r²SCAN gives Al2GeTe (space group I-42d) an ε<sub>∞</sub> (r2SCAN) of 10.04.